First-principles data

atomic S adsorbed on bare CoSi2(111), ending in a Si-Co-Si trilayer, areal density of adsorbates: 0.91 nm⁻²; RPBE (remark: not checked against measurements; a bond of the surface opens); adsorbate binding energy Eb (more negative = stronger binding): -4.16 eV
HfO2 (space group P42/nmc), interstitial Ta; r²SCAN with HSE06 band edges (remark: a lower state may be missing; spin-orbit coupling matters here, and is left out; less sure for a partly filled d or f shell; the host's gap may be too narrow); (3+/+) transition level above the valence band: 3.96 eV; (3+/+) transition level below the conduction band: 2.40 eV